Simulation summary

At the LDA level, Mn substituting for Co at the Σ9 (221)[1-10] symmetric tilt grain boundary in fluorite CoSi2 (0.79 solute atoms per nm²) (remark: a lower, rearranged form isn't counted; the functionals differ on the solute's moment) shows a moment on the Mn solute atom of 0.00 μ_B.
According to LDA, the bcc-Mo Σ11[1$\bar{1}$0](113) STGB with Mn impurities (solute in place of Mo, solute density per area 1.01 nm⁻²) (remark: the functionals differ on the solute's moment) has a moment on the Mn solute atom of 0.00 μ_B.
According to LDA, a symmetric Σ7 (321)[$\bar{1}$11] tilt grain boundary in NiAl (CsCl structure) decorated with Mn on Ni sites (solute coverage 3.26 atoms/nm²) has a moment on the Mn solute atom of 2.68 μ_B.
According to GGA-PBEsol, substitutional Mn (Si site) at the (111) twin boundary of NiSi in the MnP structure (solute coverage 2.63 atoms/nm²) (remark: the solute's site lies off the boundary plane; the solute changed the boundary's structure) has a moment on the Mn solute atom of 3.40 μ_B.
According to GGA-PBEsol, Mn in place of Ti at the (113) twin boundary in C54-phase TiSi$_{2}$ (2.79 solute atoms per nm², with a the shortest axis and c the longest) (remark: the functionals differ on the solute's moment) has a moment on the Mn solute atom of 0.00 μ_B.
According to GGA-PBEsol, the manganese-containing Σ = 3 (111)[1$\bar{1}$0] symmetrical tilt (coherent twin) boundary in face-centred cubic Ir (solute in place of Ir, solute density per area 1.3 nm⁻²) has a moment on the Mn solute atom of 2.63 μ_B.